Compound & System & Theory & Remark & Quadrupole coupling C_Q of ¹⁷O [MHz] & Field-gradient asymmetry η \\
\hline
amorphous In-Ga oxide (In:Ga = 1:5) & O atom (bonded to 3 Ga at 1.82 to 1.90 Å) (the higher in coupling of 2 such), defect-free, quenched sample 4 & r2SCAN & such values missed their lab check; a learned potential made the glass & 5.01 & 0.82 \\
a-InZnO (In:Zn = 2:1) & O atom (bonded to 2 In and 2 Zn; 3.33 Å from the defect) at interstitial H (charge +1; as a hydroxyl; nearest metals Zn at 2.4 Å, In at 2.6 Å, In at 2.8 Å, In at 2.8 Å and In at 3.4 Å) & r2SCAN & such values missed their lab check; a learned potential made the glass; includes a lasting rearrangement of the glass & 2.03 & 0.47 \\